Computed values

Q: What does r²SCAN give for the tetragonal Os2Al3(001) surface (I4/mmm) (top layer Al, then Os)?
A: The electron work function is 3.22 eV.

Task: estimate the r²SCAN result for the tetragonal Hf2NiRuSb2(001) surface (I-42d) (top layer Ni (out of NiRu), then Hf2Sb2).
Answer: electron work function 3.74 eV

Task: estimate the r²SCAN result for the monoclinic platinum pyrophosphate(11-1) surface (P21/c) (top layer O, then O (out of 3 O), O, P, PO2, O, 2 O (out of 3 O) and O).
Answer: electron work function 8.78 eV

Q: What does r²SCAN give for the orthorhombic UTeS(100) surface (Pnma) (top layer Te, then S)?
A: The electron work function is 5.27 eV.

Q: What does r²SCAN give for the tetragonal GdSnO(001) surface (P4/nmm) (top layer Gd, then 2 O)?
A: The electron work function is 3.59 eV.

Q: What does r²SCAN give for the stannite-type copper cobalt tin selenide(112) surface (top layer 0.5 Se (out of 3 Se), then Cu2CoSn)?
A: The electron work function is 4.79 eV.

Task: estimate the r²SCAN result for the rhombohedral Zr3Ru4In(01-12) surface (R-3m) (top layer a half layer of Ru, then 2 Zr, 2 Ru and ZrIn).
Answer: electron work function 3.64 eV

Task: estimate the r²SCAN result for the tetragonal Fe2MnAl(001) surface (I4mm) (top layer 2 Fe, then MnAl).
Answer: electron work function 4.52 eV

Q: What does r²SCAN give for the orthorhombic Sc2RhB6(041) surface (Pbam) (top layer B, then RhB2)?
A: The electron work function is 4.24 eV.

Q: What does r²SCAN give for the tetragonal Zr2Cu2Si2AsP(100) surface (P4mm) (top layer ZrCuSiP, then ZrCuSiAs)?
A: The electron work function is 4.46 eV.

Task: estimate the r²SCAN result for the monoclinic Ag3BiSe4(42-1) surface (C2/m) (top layer Se, then Ag3BiSe2).
Answer: electron work function 4.99 eV

Task: estimate the r²SCAN result for the rhombohedral Ba3Mn2IrO9(10-14) surface (R-3m) (top layer Mn2O2, then 2 O).
Answer: electron work function 4.38 eV

Q: What does r²SCAN give for the tetragonal BaPtGe3(001) surface (I4mm) (top layer a half layer of Ba, then Pt)?
A: The electron work function is 1.65 eV.

Q: What does r²SCAN give for the orthorhombic Ba3InGaSn2(101) surface (Imm2) (top layer In, then Ga)?
A: The electron work function is 3.38 eV.

Q: What does r²SCAN give for the orthorhombic Cu3AsSe2S2(010) surface (Fmm2) (top layer CuAsS2, then Cu2Se2)?
A: The electron work function is 5.50 eV.

Task: estimate the r²SCAN result for the monoclinic BaPt2Sb2(001) surface (C2/m) (top layer a half layer of Ba, then Sb).
Answer: electron work function 1.86 eV

Task: estimate the r²SCAN+rVV10 result for the hexagonal Tm6CoBi2(0001) surface (P-62m) (top layer Tm3Bi2, then Tm3Co).
Answer: electron work function 3.58 eV

Task: estimate the r²SCAN result for the tetragonal CaAuGa6(101) surface (P4/mmm) (top layer Ca, then Ga).
Answer: electron work function 3.12 eV

Q: What does r²SCAN give for the hexagonal SrHgSn(0001) surface (P63mc) (top layer a half layer of Sr, then Hg)?
A: The electron work function is 1.86 eV.

Task: estimate the r²SCAN result for the tetragonal CaCuAuSi2(101) surface (I-4m2) (top layer Ca, then Au).
Answer: electron work function 2.18 eV

Task: estimate the r²SCAN result for the cubic ScCu4In(110) surface (F-43m) (top layer ScCu2In, then 2 Cu).
Answer: electron work function 4.02 eV

Task: estimate the r²SCAN result for the tetragonal LaMnIrSi2(103) surface (I-4m2) (top layer Mn, then Si).
Answer: electron work function 3.36 eV

Task: estimate the r²SCAN result for the tetragonal NdMgSn(101) surface (I4/mmm) (top layer a half layer of Mg, then Nd).
Answer: electron work function 3.03 eV

Task: estimate the r²SCAN+rVV10 result for the monoclinic Cu2CdSnTe3Se(010) surface (Cm) (top layer CdSnTeSe, then Cu).
Answer: electron work function 5.11 eV